First-principles data

h-BN, C_N-C_B pair, at the measured lattice, charge -1, spin 1/2, about C2v symmetry, nucleus: B with 3 N at 1.42 to 1.45 Å, 4.35 Å from the atom with the most spin, mean of 2 alike / PBEsol on HSE06 geometries / ¹¹B Fermi contact term A_iso 1.20 MHz / b(¹¹B) (A∥ = a + 2b) 1.52 MHz / ¹¹B quadrupolar coupling constant CQ 3.32 MHz / spin-up minus spin-down electron count in the atom's Voronoi cell 0.021 electrons